DFT results

Compound & Case & Functional & Remark & Energy relative to the polar Pca21 film [meV per formula unit] \\
\hline
Y/Ta co-doped tetragonal Hf$_{0.5}$Zr$_{0.5}$O$_2$ (P42/nmc) with 6.25% Y and 6.25% Ta on the cation sites & clamped to the polar phase's (001) plane at -2% biaxial strain, in its own lowest orientation, one quasi-random Hf14Zr14Y2Ta2O64 cell & r2SCAN+rVV10 & this method missed its lab check & 26.4 \\